First-principles data

According to r2SCAN+U, at the ground state's structure, KGd(CO₃)₂ [C2/c] has an estimated energy separation from the Ce³⁺ 5d state to the conduction band minimum of 0.51 eV.
According to r2SCAN+U, at the ground state's structure, orthorhombic yttrium orthoaluminate has an estimated energy separation from the Ce³⁺ 5d state to the conduction band minimum of 0.66 eV.